First-principles data

Task: estimate the HSE06 result for Na3AuCo4O8 (Imm2) (remark: doubtful: the cell and its end members may not have kept one structure).
Answer: energy of mixing from AuCoO2 and NaCoO2 in the P63/mmc structure 42.82 meV/atom